Calculated properties

## BaRu4Sb12 (Im-3), Ni substituting for Ru, 1 in 8
optPBE-vdW results
remark: doubtful: it includes the strain energy of another functional's geometry
substitutional energy: -0.38 eV

## Ge<sub>2</sub>S<sub>3</sub>Se (Cm), selenium-site tellurium, 1 in 6
vdW-DF3-opt2 results
remark: doubtful: it includes the strain energy of another functional's geometry
substitutional energy: 0.48 eV

## AgHg<sub>2</sub>BS<sub>4</sub> (Pmn2<sub>1</sub>), mercury-site thallium, 1 in 8
r²SCAN+D4 results
substitutional energy: 0.47 eV

## ZrFe<sub>4</sub>Au (F-43m), iron-site aluminum, 1 in 16
PBEsol results
substitutional energy: -0.68 eV